Simulation summary

rev-vdW-DF2 run on atomic O on the Si-terminated CoSi2(111) surface, the most weakly bound atom of an adsorbed layer of 4.0 O atoms/nm² (2 per cell), with the others left on the surface, most stable site finished: largest shift in a host atom's position caused by all oxygen atoms in the cell = 0.72 Å, total strain energy of the substrate in the simulation cell, arising from all its O atoms = 1.21 eV